{"compound": "wurtzite AlN alloyed with Zn and Hf at 12.5% and 12.5% of the cation sites, respectively", "system": "zero stress, single Al36Zn6Hf6N48 SQS, homogeneous polarization switching via the nonpolar h-BN-like phase", "method": "LDA", "remark": "the same calculation in r2SCAN+rVV10 missed its lab check; real films switch at far lower fields", "intrinsic Ec from the steepest slope of the path (forward) [MV/cm]": 18.1, "Ec (intrinsic, max. path slope, backward) [MV/cm]": 18.7}
{"compound": "wurtzite Al0.75Sc0.25N with Hf on 8.33% of the cation sites and C on 8.33% of the anion sites", "system": "zero stress, single Al32Sc12Hf4C4N44 SQS, homogeneous polarization switching via the nonpolar h-BN-like phase", "method": "LDA", "remark": "the same calculation in r2SCAN+rVV10 missed its lab check; real films switch at far lower fields", "intrinsic Ec from the steepest slope of the path (forward) [MV/cm]": 9.8, "Ec (intrinsic, max. path slope, backward) [MV/cm]": 7.4}
{"compound": "polar orthorhombic (Pca21) ZrO2 with Al on 6.25% of the cation sites and compensating vacancies on 1.56% of the O sites", "system": "(111) film at +1% biaxial strain, one quasi-random Zr30Al2O63 cell, uniform polarization reversal with oxygen crossing the cation planes, through Pbcm", "method": "r2SCAN+rVV10", "remark": "this method missed its lab check; real films switch at far lower fields", "intrinsic Ec from the steepest slope of the path (forward) [MV/cm]": 16.2, "Ec (intrinsic, max. path slope, backward) [MV/cm]": 13.5}
{"compound": "w-AlN:La with La at 8.33% of cation sites", "system": "(0001) film, -3% biaxial strain, Al44La4N48 SQS cell, homogeneous polarization switching via the h-BN-like structure", "method": "LDA", "remark": "the same calculation in r2SCAN+rVV10 missed its lab check; real films switch at far lower fields", "intrinsic Ec from the steepest slope of the path (forward) [MV/cm]": 59.3, "Ec (intrinsic, max. path slope, backward) [MV/cm]": 56.6}
{"compound": "Gd,Ta-codoped polar orthorhombic Hf0.5Zr0.5O2 (Pca2₁) with 3.12% Gd and 3.12% Ta on the cation sites", "system": "mechanically free, single SQS configuration Hf15Zr15GdTaO64, uniform polarization flip, spacer layers turn polar and polar layers turn into spacers", "method": "PBEsol", "remark": "the same calculation in r2SCAN+rVV10 missed its lab check; another path to the same state is lower; real films switch at far lower fields", "intrinsic Ec from the steepest slope of the path (forward) [MV/cm]": 14.6, "Ec (intrinsic, max. path slope, backward) [MV/cm]": 15.3}
{"compound": "w-ZnO:Mg with Mg at 50% of cation sites", "system": "zero stress, single Zn24Mg24O48 SQS, homogeneous polarization switching via the nonpolar h-BN-like phase", "method": "LDA", "remark": "the same calculation in r2SCAN+rVV10 missed its lab check; real films switch at far lower fields", "intrinsic Ec from the steepest slope of the path (forward) [MV/cm]": 9.2, "Ec (intrinsic, max. path slope, backward) [MV/cm]": 9.3}
{"compound": "polar orthorhombic (Pca21) HfO2 with Al on 6.25% of the cation sites and compensating vacancies on 1.56% of the O sites, with the dopants filling adjacent cation planes in turn, normal to the polar phase's c axis", "system": "stress-free, Hf30Al2O63 cell, uniform polarization reversal through the tetragonal structure", "method": "r2SCAN", "remark": "the same calculation in r2SCAN+rVV10 missed its lab check; the tetragonal structure is distorted; real films switch at far lower fields", "intrinsic Ec from the steepest slope of the path (forward) [MV/cm]": 15.1, "Ec (intrinsic, max. path slope, backward) [MV/cm]": 8.3}
{"compound": "Ti-substituted Pca2₁ ZrO2, 6.25% of cation sites", "system": "Zr30Ti2O64 SQS (one configuration), (001) film strained biaxially by -3%, collective polarization reversal, o-t-o path", "method": "r2SCAN+rVV10", "remark": "this method missed its lab check; real films switch at far lower fields", "intrinsic Ec from the steepest slope of the path (forward) [MV/cm]": 12.7, "Ec (intrinsic, max. path slope, backward) [MV/cm]": 12.9}
{"compound": "w-GaN:Y with Y at 33.3% of cation sites", "system": "(0001) film, +2% biaxial strain, Ga32Y16N48 SQS cell, homogeneous polarization switching via the h-BN-like structure", "method": "r2SCAN", "remark": "the same calculation in r2SCAN+rVV10 missed its lab check; real films switch at far lower fields", "intrinsic Ec from the steepest slope of the path (forward) [MV/cm]": 23.8, "Ec (intrinsic, max. path slope, backward) [MV/cm]": 24.0}
{"compound": "Pca2₁ ZrO2 with 3.12% Ca on cation sites, compensated by vacancies on 1.56% of O sites", "system": "biaxially strained (+3%) (111) film, single Zr31CaO63 SQS, coherent polarization reversal, O-crossing path through Pbcm (cation planes traversed)", "method": "LDA", "remark": "the same calculation in r2SCAN+rVV10 missed its lab check; real films switch at far lower fields", "intrinsic Ec from the steepest slope of the path (forward) [MV/cm]": 16.4, "Ec (intrinsic, max. path slope, backward) [MV/cm]": 16.1}
{"compound": "Pca2₁ HfO2 with 3.12% Cd on cation sites, compensated by vacancies on 1.56% of O sites", "system": "cell relaxed to zero stress, single Hf31CdO63 SQS, all units switched together through Pbcm, oxygen penetrating the cation planes", "method": "LDA", "remark": "the same calculation in r2SCAN+rVV10 missed its lab check; real films switch at far lower fields", "intrinsic Ec from the steepest slope of the path (forward) [MV/cm]": 18.7, "Ec (intrinsic, max. path slope, backward) [MV/cm]": 18.7}
{"compound": "layer-doped Pca21 ZrO2 (Sr cation fraction 6.25%, adjacent cation planes parallel to the ab plane filled in succession, charge compensated by vacancies on 3.12% of the O sublattice)", "system": "mechanically free Zr30Sr2O62 cell, single-domain switching, spacer layers turning polar and polar layers nonpolar", "method": "LDA", "remark": "the same calculation in r2SCAN+rVV10 missed its lab check; real films switch at far lower fields", "intrinsic Ec from the steepest slope of the path (forward) [MV/cm]": 8.3, "Ec (intrinsic, max. path slope, backward) [MV/cm]": 4.6}
{"compound": "w-GaN:Sc with Sc at 8.33% of cation sites", "system": "(0001) film, +3% biaxial strain, Ga44Sc4N48 SQS cell, homogeneous polarization switching via the h-BN-like structure", "method": "r2SCAN+rVV10", "remark": "this method missed its lab check; real films switch at far lower fields", "intrinsic Ec from the steepest slope of the path (forward) [MV/cm]": 29.8, "Ec (intrinsic, max. path slope, backward) [MV/cm]": 29.8}
{"compound": "w-GaN:Lu with Lu at 8.33% of cation sites", "system": "(0001) film, +1% biaxial strain, Ga44Lu4N48 SQS cell, homogeneous polarization switching via the h-BN-like structure", "method": "LDA", "remark": "the same calculation in r2SCAN+rVV10 missed its lab check; real films switch at far lower fields", "intrinsic Ec from the steepest slope of the path (forward) [MV/cm]": 37.8, "Ec (intrinsic, max. path slope, backward) [MV/cm]": 37.9}
{"compound": "wurtzite AlN with Sc on 27.1% of the cation sites", "system": "stress-free, one quasi-random Al35Sc13N48 cell, uniform polarization reversal through the layered hexagonal structure", "method": "LDA", "remark": "the same calculation in r2SCAN+rVV10 missed its lab check; real films switch at far lower fields", "intrinsic Ec from the steepest slope of the path (forward) [MV/cm]": 11.9, "Ec (intrinsic, max. path slope, backward) [MV/cm]": 11.5}
{"compound": "w-AlN:Dy with Dy at 4.17% of cation sites", "system": "zero stress, single Al46Dy2N48 SQS, homogeneous polarization switching via the nonpolar h-BN-like phase", "method": "PBEsol", "remark": "the same calculation in r2SCAN+rVV10 missed its lab check; real films switch at far lower fields", "intrinsic Ec from the steepest slope of the path (forward) [MV/cm]": 26.5, "Ec (intrinsic, max. path slope, backward) [MV/cm]": 26.5}
{"compound": "wurtzite Al0.67Sc0.33N with Mg on 8.33% of the cation sites and O on 8.33% of the anion sites", "system": "zero stress, single Al28Sc16Mg4N44O4 SQS, homogeneous polarization switching via the nonpolar h-BN-like phase", "method": "PBEsol", "remark": "the same calculation in r2SCAN+rVV10 missed its lab check; real films switch at far lower fields", "intrinsic Ec from the steepest slope of the path (forward) [MV/cm]": 7.0, "Ec (intrinsic, max. path slope, backward) [MV/cm]": 7.3}
{"compound": "polar orthorhombic (Pca21) Hf0.5Zr0.5O2 with Te on 12.5% of the cation sites", "system": "stress-free, one quasi-random Hf14Zr14Te4O64 cell, uniform polarization reversal with oxygen crossing the cation planes, through Pbcm", "method": "PBEsol", "remark": "the same calculation in r2SCAN+rVV10 missed its lab check; real films switch at far lower fields", "intrinsic Ec from the steepest slope of the path (forward) [MV/cm]": 17.7, "Ec (intrinsic, max. path slope, backward) [MV/cm]": 18.3}
{"compound": "polar orthorhombic HfO2 containing Ce on 12.5% of the cation sites in a planar arrangement, adjacent cation planes normal to the b axis being filled in turn", "system": "Pbcm-mediated uniform switching, O displaced through the metal planes, Hf28Ce4O64 supercell, no external stress", "method": "PBEsol", "remark": "the same calculation in r2SCAN+rVV10 missed its lab check; real films switch at far lower fields", "intrinsic Ec from the steepest slope of the path (forward) [MV/cm]": 17.2, "Ec (intrinsic, max. path slope, backward) [MV/cm]": 17.5}
{"compound": "HfO2:(Y,F) in the polar Pca2₁ phase, 12.5% cation-site Y and 6.25% anion-site F", "system": "cell relaxed to zero stress, single Hf28Y4O60F4 SQS, all units switched together through Pbcm, oxygen penetrating the cation planes", "method": "PBEsol", "remark": "the same calculation in r2SCAN+rVV10 missed its lab check; real films switch at far lower fields", "intrinsic Ec from the steepest slope of the path (forward) [MV/cm]": 19.2, "Ec (intrinsic, max. path slope, backward) [MV/cm]": 18.0}
{"compound": "Pca21-phase Hf0.5Zr0.5O2 doped with 6.25% Gd and 3.12% Ce (cation-site basis) and containing 1.56% compensating O vacancies (O-site basis)", "system": "cell relaxed to zero stress, single Zr15Hf14Gd2CeO63 SQS, all units switched together through Pbcm, oxygen penetrating the cation planes", "method": "r2SCAN+rVV10", "remark": "this method missed its lab check; real films switch at far lower fields", "intrinsic Ec from the steepest slope of the path (forward) [MV/cm]": 14.9, "Ec (intrinsic, max. path slope, backward) [MV/cm]": 20.6}
{"compound": "Pca21-phase HfO2 doped with 6.25% Y and 6.25% Sc (cation-site basis) and containing 3.12% compensating O vacancies (O-site basis)", "system": "mechanically free, single SQS configuration Hf28Y2Sc2O62, uniform polarization flip, spacer layers turn polar and polar layers turn into spacers", "method": "LDA", "remark": "the same calculation in r2SCAN+rVV10 missed its lab check; real films switch at far lower fields", "intrinsic Ec from the steepest slope of the path (forward) [MV/cm]": 8.4, "Ec (intrinsic, max. path slope, backward) [MV/cm]": 7.1}
{"compound": "Pca2₁ HfO2 with 3.12% Ba on cation sites, compensated by vacancies on 1.56% of O sites", "system": "stress-free, single Hf31BaO63 special quasirandom structure, collective polarization reversal through the nonpolar tetragonal intermediate", "method": "LDA", "remark": "the same calculation in r2SCAN+rVV10 missed its lab check; real films switch at far lower fields", "intrinsic Ec from the steepest slope of the path (forward) [MV/cm]": 15.2, "Ec (intrinsic, max. path slope, backward) [MV/cm]": 9.0}
{"compound": "Hf0.5Zr0.5O2:(Ga,F) in the polar Pca2₁ phase, 3.12% cation-site Ga and 1.56% anion-site F", "system": "cell relaxed to zero stress, single Zr16Hf15GaO63F SQS, all units switched together through Pbcm, oxygen penetrating the cation planes", "method": "PBEsol", "remark": "the same calculation in r2SCAN+rVV10 missed its lab check; real films switch at far lower fields", "intrinsic Ec from the steepest slope of the path (forward) [MV/cm]": 14.7, "Ec (intrinsic, max. path slope, backward) [MV/cm]": 14.7}